Simulation summary

Os2Ti5 (space group No. 166) by DFT-r2SCAN → absorption cross section per unit volume of a small sphere in water from 400 to 700 nm 7.4 μm²/μm³, absorption cross section per unit volume of a small sphere in water from 700 to 1350 nm 4.6 μm²/μm³
Al3CoNi2 (space group No. 123) by DFT-r2SCAN → E_form -0.63 eV per atom